Calculated properties

Compound	Space group	Method	DOS within ~0.2 eV of EF [states/eV per atom]	Fermi velocity averaged over the Fermi surface [10⁵ m/s]
NbAu2	P6/mmm	GW (G₀W₀@PBE)	0.295	6.756